Al₂Ca in Fd3̄m, #227, Oᵢ–V_Ca center; RPBE (remark: not checked against measurements); formation energy relative to that of O's most stable site (extreme Al-rich limit, where a native defect costs no energy) 0.45 eV; formation energy relative to that of O's most stable site (extreme Ca-rich limit, where a native defect costs no energy) 2.40 eV; formation energy relative to that of O's most stable site (chemical potentials midway between their two extremes) 1.43 eV